Crystal & System & Functional & Remark & Ge dopant formation energy with rutile GeO2 as source and monoclinic ZrO2 as sink [eV per Ge] & Size of the change in the vacuum-level discontinuity caused by doping [eV] \\
\hline
free-standing (001) slab of monoclinic (P21/c) ZrO2 with 6 cation layers & 2×1 cell, bare, doped with 1 Ge for Zr per 54 Å² cell, dopants in the middle layers & r2SCAN on r2SCAN+rVV10 geometries & not checked against measurements; the doped film is only metastable & 0.584 & 0.16 \\